Within r²SCAN, the (001) surface of Ti5NbRu6 (Immm) (13.0 Å film) is found to have a theoretical electronic band gap of 0.0 eV.
Within HSE06+D3, a freestanding sheet of Hf₂S₃Se (P2₁/m) (1L) is found to have a theoretical electronic band gap of 1.7 eV.
Within HSE06, the (110) surface plane of ScAuAg (P4/mmm) (thickness t = 5.0 Å) is found to have a theoretical electronic band gap of 0.0 eV.
The (101̄1) surface plane of FeNi₆ (R3̄) (thickness t = 8.2 Å) was studied in HISS, where its theoretical electronic band gap equals 0.0 eV.
Within HISS, CaZnPH (P6₃mc) is found to have a theoretical electronic band gap of 2.0 eV.
Within HSEsol, a (001) film of ScTiIr (about 8 Å thick (on the ordered crystal's own axes)) is found to have a theoretical electronic band gap of 0.0 eV.
Within HSE06, the (100) surface plane of Ti₂Te (I4/mmm) (thickness t = 8.7 Å) is found to have a theoretical electronic band gap of 0.0 eV.
Within r²SCAN+SOC, the (110) surface plane of Sc₃Te₂Se₂ (C2/m) (thickness t = 11.1 Å) is found to have a theoretical electronic band gap of 0.0 eV.
Within MS-PBEl, the (101) surface plane of TaSn₂ (I4/mcm) (thickness t = 4.3 Å) is found to have a theoretical electronic band gap of 0.0 eV.
Within HSE06, PdIn₂ (Fm3̄m) is found to have a theoretical electronic band gap of 0.0 eV.
Within mBEEF, Nb₃VGa₂C₂ (P3m1) is found to have a theoretical electronic band gap of 0.0 eV.
Within evGW0@r²SCAN, a freestanding sheet of SbSeCl (P6₃mc) (N = 2 layers) is found to have a theoretical electronic band gap of 1.7 eV.